{"formula": "Ag2Al3", "sg": "I4/mmm", "xc": "HLE17", "remark": "doubtful", "electronic density of states near the Fermi level (within about 0.2 eV) [states/eV per atom]": 0.316}
{"formula": "CuSnPAs", "sg": "I212121", "xc": "DFT-r2SCAN", "electronic density of states near the Fermi level (within about 0.2 eV) [states/eV per atom]": 0.477}
{"formula": "CdSnSTe", "sg": "P2/m", "xc": "DFT-PBEsol", "electronic density of states near the Fermi level (within about 0.2 eV) [states/eV per atom]": 0.197}
{"formula": "Mg-La-Li-Al compound MgLa2Li3Al4", "sg": "P-4m2", "xc": "DFT-r2SCAN", "electronic density of states near the Fermi level (within about 0.2 eV) [states/eV per atom]": 0.720}
{"formula": "Ir-Cu compound IrCu3", "sg": "C2/m", "xc": "DFT-PBEsol", "electronic density of states near the Fermi level (within about 0.2 eV) [states/eV per atom]": 0.682, "Fermi-surface average of vF [10⁵ m/s]": 3.754}
{"formula": "Mn-Pt-Ga compound MnPt5Ga4", "sg": "P4/mmm", "xc": "DFT-r2SCAN", "electronic density of states near the Fermi level (within about 0.2 eV) [states/eV per atom]": 0.300, "degree of spin polarisation around EF [%]": 0.04, "largest local magnetic moment (spin contribution) [μB]": 4.124}
{"formula": "Ti3STe5", "sg": "P3m1", "xc": "LAK", "electronic density of states near the Fermi level (within about 0.2 eV) [states/eV per atom]": 0.409}
{"formula": "CoIn2Si2", "sg": "C2/m", "xc": "DFT-PBEsol", "electronic density of states near the Fermi level (within about 0.2 eV) [states/eV per atom]": 0.472}